Calculated properties

Calculations on Al incorporated on the Si sublattice complexed with interstitial Li in α-quartz SiO2 in P3221, No. 154 (most stable configuration of each charge state) with HSE06 (remark: not checked against measurements) yield a defect relaxation volume for q = 0 of 14.7 Å³, a formation energy sensitivity to equibiaxial tensile strain in the (001) plane for the defect with charge 0, ∂E_form/∂ε of -70 meV/%, a strain derivative of the defect formation energy for uniaxial stress along [100] (tensile strain positive), charge state 0, minimum over defect orientations of -43 meV/% and a strain sensitivity of the defect formation energy under [100] uniaxial tensile stress, signed maximum over orientations (q = 0) of -15 meV/%.
Calculations on Zn on Ga's site next to a vacancy of Ga in zinc-blende GaAs in F-43m (net spin 2 μB at charge 0 and 1 μB at charge -1) with DD-r²SCAN (remark: the same atoms are lower as another defect; it has rearranged away from the named sites; one vibration describes it poorly; such barriers missed their lab check, and real ones can be far lower) yield an electron capture barrier Eb (classical, CCD, initial charge state q = 0) of 0.41 eV.
Calculations on O diffusion along the Rh(111)/β-Si3N4(0001) coincidence interface (surface cell ratio 25:3, misorientation 30°, ε1 = 2% and ε2 = 2% in Si3N4) with r2SCAN (remark: this method missed its lab check; an idealized interface; metastable, as the host can rebuild around the defect) yield a Q along [-101] (formation + migration) of 2.12 eV, a Q along [1-21] (formation + migration) of 2.12 eV, a change in diffusion activation energy from bulk to boundary (direction of lowest activation energy) of 0.59 eV and an Ea,gb(min) − Ea,bulk + ΔE_seg of -2.17 eV.
With HSE06, we obtain for a vacant Ge site near the boundary between HfO2 and a Ge(001) substrate (0.5 Å into the Ge from interface 1, the upper (001) face of Ge against HfO2, at a site bonded to 2 Ge + 2 O) (remark: one site in one model; one charge is only metastable; includes a wider rearrangement of the stack; not converged with the cell's size; this method missed its lab check) a (-1/-4) charge transition level above the a-HfO2 VBM of 2.99 eV, a separation between the amorphous HfO2 conduction-band edge and the -1/-4 trap level, EC − Et of 2.56 eV, an ε(-2/-3) − E_VBM, Ge of 0.85 eV, a trap level depth Ec − Et for the -2/-3 transition, relative to Ec of germanium of -0.19 eV, a (-2/-3) charge transition level above the a-HfO2 VBM of 2.74 eV and a separation between the amorphous HfO2 conduction-band edge and the -2/-3 trap level, EC − Et of 2.82 eV.
Calculations on an Al atom (in C4H10AlO; bonded to O and C, and to 2 O of the surface) of reacted AlMe2(OiPr) (split into C4H10AlO (on Hf and O) and CH3 (on Hf)) on bare m-HfO2(001) surface (coverage = 0.95/nm2) with r²SCAN+rVV10 (remark: the surface is metastable, as it has a lower form; other products may be lower) yield a d_Al-O of 1.81 Å, a d_Al-C of 1.95 Å, a shortest Al–O bond length to the surface of 1.79 Å, a maximum Al–O bond distance to the substrate of 1.81 Å and a vertical distance above the highest heavy atom of the adsorbate-free surface of 1.1 Å.
Calculations on the first transition state in the aqueous cleavage of the Ga-O bond of Ga(OH)2(H2O)-OSn(OH)3 (a cluster model of an oxide of In, Ga, Zn or Sn, such as IGZO or ITO) by oxalic acid (3 further explicit waters, etchant at 1 mol/L, a path on which the metal first binds the new group; at this point: Ga-O forms) with ωB97M-V/SMD//B3LYP-D4 yield a Wiberg bond index of the forming Ga–O bond of 0.15.
With RPBE on r²SCAN geometries, we obtain for one impact of a neutral 50 eV Ar atom on pristine copper (111) surface (incidence angle 30° from the surface normal, impact parameters 0.44 and 1.77 Å to two top-layer Cu atoms, slab at 0 K) (remark: not checked against measurements; one trajectory, not a mean) an energy of the relaxed post-impact slab and all outgoing species at rest, relative to the initial slab plus the isolated projectile of 1.32 eV.
Calculations on an O atom (bonded to 3 Al at 1.76 to 2.09 Å; 2.2 Å from the defect's centre; 3.4 Å into the amorphous Al2O3 from the interface) at an O vacancy (charge 0; 1.2 Å into the amorphous Al2O3 from the interface) in a stack of amorphous Al2O3 on amorphous InGa3Zn2O8 with PBEsol ΔSCF on HSE06 geometries (remark: atoms' shifts narrowly missed their lab check; one small model of the interface; includes a wider rearrangement of the stack; atoms move off their sites) yield an O 1s CLS vs. the same atom with the defect absent of 0.53 eV, an O 1s binding-energy shift excluding final-state screening, vs. the same atom with no defect of 0.94 eV and a core-hole screening contribution to the O 1s shift with respect to the same atom in the absence of the defect of -0.41 eV.
With HSE06, we obtain for P on N's site next to interstitial N in wurtzite GaN in P63mc (charge 0, spin 1/2, about Cs symmetry, nucleus: Ga with 4 N at 1.90 to 1.94 Å and 1 P at 2.67 Å, 2.67 Å from the atom with the most spin, mean of 2 alike) (remark: the isotropic part lacks core polarization) a smallest-magnitude principal value of the ⁶⁹Ga hyperfine tensor of 32.7 MHz, a gallium-69 hyperfine parameter along the principal axis of second-strongest coupling of 35.0 MHz and a ⁶⁹Ga A-tensor eigenvalue of largest magnitude of 56.5 MHz.
Calculations on an O atom (neighbours Zn at 2.04 Å (which has 4 O), In at 2.07 Å (4 O), In at 2.19 Å (5 O); 2.4 Å from the defect) at an O vacancy holding one H (charge 0; as H on metal; the missing O was bonded to 3 In; nearest metals In at 2.0 Å, In at 2.3 Å, Zn at 2.8 Å, In at 2.8 Å and Zn at 3.2 Å) in amorphous ternary oxide containing indium and zinc in a mole ratio of 1 to 1 with HSE06 on r²SCAN geometries (remark: a learned potential made the glass; it may ionize in a larger cell; this form is never the stable one in HSE06) yield a s-orbital spin population in the atom's PAW sphere of 0.009 electrons and a p-orbital spin population in the atom's PAW sphere of 0.108 electrons.
Calculations on the reaction C5H5* + H* → CpH (ligand's removal by adsorbed hydrogen; following CpH → C5H5* + H*) on clean tantalum (110) surface (surface cell area 1.23 nm²) with transition-state theory on rev-vdW-DF2//r²SCAN+rVV10 (remark: not checked against measurements; the products lie above the transition state) yield a log10 of the rate coefficient for crossing the barrier, in s⁻¹, at 100 °C of -1.2, a log10 of the rate coefficient for crossing the barrier, in s⁻¹, at 200 °C of 1.9, a log10 of the rate coefficient for crossing the barrier, in s⁻¹, at 300 °C of 3.9 and a log10 of the rate coefficient for crossing the barrier, in s⁻¹, at 400 °C of 5.3.
Calculations on bond scission in SiH2I* yielding SiH2* + I* on Si-terminated HfSi(210) (axes chosen so that b < c < a) with harmonic transition-state theory on rev-vdW-DF2 (remark: this method missed its lab check on barriers) yield a decadic logarithm of the forward rate coefficient in s⁻¹ at 200 °C of 12.4, a decadic logarithm of the forward rate coefficient in s⁻¹ at 300 °C of 12.4, a decadic logarithm of the forward rate coefficient in s⁻¹ at 400 °C of 12.4 and a log10 of the reverse rate coefficient in s⁻¹ per surface site at 300 °C, for unit coverages of the reacting species of 10.7.
Calculations on the band of the antisymmetric C-H stretch of CH3 bonded to N (the higher in wavenumber of 2 such; 2 modes per cell) at the reacting site before the step N-Hf(NH2)(NMe2)2* + NH3 → N-Hf(NH2)2(NMe2)* + HNMe2 (earlier: Hf(NMe2)4 binds at N-H and loses NMe2 as HNMe2, then NH3 replaces the grafted group's NMe2 with NH2, releasing HNMe2) on (0001) surface of β-Si3N4 bearing 6.0 NH2 and 6.0 NH per square nanometer (1.5 nm² supercell) with r²SCAN+rVV10 (remark: such values missed their lab check in r2SCAN+rVV10) yield a harmonic freq. (intensity-weighted avg.) of 3064 1/cm, an anharmonic vibrational frequency in the Morse approximation of 2930 1/cm and a ν̃_harm with H replaced by ²H of 2265 1/cm.
With PBEsol, we obtain for diffusion of Ir along the coincidence interface between Rh(111) and Ti-terminated TiN(111) (surface cell ratio 16:13, misorientation 13.9°, ε1 = -0.4% and ε2 = -0.4% in TiN) (remark: the same calculation in r2SCAN missed its lab check; an idealized interface; metastable, as the host can rebuild around the defect) a Q along [-101] (formation + migration) of 3.68 eV, a Q along [1-21] (formation + migration) of 3.68 eV, a change in diffusion activation energy from bulk to boundary (direction of lowest activation energy) of -0.77 eV and an Ea,gb(min) − Ea,bulk + ΔE_seg of -0.80 eV.
Calculations on C incorporated on the Al sublattice complexed with Mg incorporated on the Al sublattice in alpha-Al2O3 in R-3c, No. 167 (charge +2, spin 1, about C1 symmetry, nucleus: O with 4 Al at 1.86 to 2.03 Å, 2.5 Å from the atom with the most spin) with DD-PBE0 on HSE06 geometries (remark: the sign means little, as η is near 1) yield a ¹⁷O NQCC of 1.10 MHz.
With r2SCAN, we obtain for Rh_i in amorphous GeO2 (in the 0 charge state, mean over the most stable site of each cell) (remark: this method missed its lab check; a learned potential made the glass) a shortest interatomic distance from Rh of 1.96 Å.
With rev-vdW-DF2, we obtain for the reaction CH2* + O* → CH* + OH* on Rh(100) (remark: this method missed its lab check) an Ea relative to separately adsorbed reactants of 0.83 eV.
Calculations on the gas-phase abstraction TaH3Cp2 + CH3 → TaH2Cp2 + CH4 with transition-state theory with Eckart tunneling on PW6B95-D3(BJ)//ωB97X-D3(BJ) (remark: not checked against measurements; strong spin-orbit coupling is left out) yield a log₁₀ of the rate coefficient in cm³ molecule⁻¹ s⁻¹ at 100 °C in the high-pressure limit of -13.2, a log₁₀ of the rate coefficient in cm³ molecule⁻¹ s⁻¹ at 200 °C in the high-pressure limit of -13.1, a log₁₀ of the rate coefficient in cm³ molecule⁻¹ s⁻¹ at 300 °C in the high-pressure limit of -12.9 and a log₁₀ of the rate coefficient in cm³ molecule⁻¹ s⁻¹ at 400 °C in the high-pressure limit of -12.8.
Calculations on N2O* on Ir(111) bearing 2.5 pre-adsorbed N,N′-dimethylacetamidinate (Me-amd) ligands per nm² (1.61 nm² cell, Me-amd: N,N'-dimethylacetamidinate) with rev-vdW-DF2 yield a net charge of the adsorbed species by Bader analysis of -0.86 e, a ΔΦ_ads of 0.20 eV and a wavenumber of the stiffest harmonic adsorbate mode of 1494 1/cm.
With transition-state theory on RPBE-D3(0) on r²SCAN+rVV10 geometries, we obtain for B/1H-WS2 (one B atom, free-standing monolayer, one top-side V_S) (remark: not checked against measurements; bonds of the sheet break open; only between two bound sites, not for getting free; rough, by a factor of ten or more; no tunnelling) a log10(k / s⁻¹) for passage through the sheet from the landing site on approach from above, 25 °C of -37.2 and a log10(k / s⁻¹) for passage through the sheet from the landing site on approach from above, 400 °C of -9.2.
With r2SCAN, we obtain for interstitial Co in YAG (Y3Al5O12) (remark: this charge state isn't settled) a minimum Co–O interatomic distance in charge state +4 of 1.74 Å, a minimum Co–O interatomic distance in charge state +3 of 1.72 Å, a minimum Co–O interatomic distance in charge state +2 of 1.83 Å, a minimum Co–O interatomic distance in charge state +1 of 1.83 Å, a minimum Co–O interatomic distance in charge state 0 of 1.83 Å and a minimum Co–O interatomic distance in charge state -1 of 1.88 Å.
With PW6B95-D3(BJ)//ωB97X-D3(BJ), we obtain for the gas-phase ligand exchange SnCl2 + In(CH3)3 → Sn(CH3)Cl + In(CH3)2Cl (remark: not checked against measurements) an enthalpy of reaction at 298 K of -4.3 kJ/mol.
With ωB97M-V/SMD//B3LYP-D4, we obtain for the aqueous oxidation of the Si-Si bond of Si(OH)3-SiF3 (a cluster model of silicon) by peracetic acid (3 further explicit waters, etchant at 1 mol/L, multistep oxidation) (remark: this method missed its lab check) a reactant-complex free energy at 25 °C, referenced to the free reactants of 8.5 kJ/mol, a Gibbs free energy difference ΔG at 25 °C of transition state 1 (Si-O formation accompanied by H transfer) with respect to the sum of the isolated reactants of 24.5 kJ/mol, a free energy of the intermediate before bond cleavage with respect to the isolated reactants at 25 °C of 9.7 kJ/mol, a relative Gibbs energy of TS2 at 25 °C (forming Si-O, breaking Si-Si and O-O, transferring H, separated reactants = 0) of 31.6 kJ/mol and a relative Gibbs energy of the post-reaction complex (25 °C, separated reactants as zero) of -576.5 kJ/mol.
Calculations on Zn at the Rh/α-Al2O3 coincidence phase boundary, (111) plane of Rh against the Al-terminated (0001) plane of α-Al2O3 (preferred site, area per solute 0.75 nm², surface cell ratio 3:1, relative rotation 30°, residual Al2O3 strain -2.2% / -2.2%) with r2SCAN (remark: an idealized interface, with no sites tried inside the Al2O3; the host has moments that may be an artifact) yield a smallest Zn-Rh spacing around the Zn solute of 2.65 Å, a Bader charge of solute Zn of 0.55 e and a Voronoi cell volume of the Zn solute of 13.5 Å³.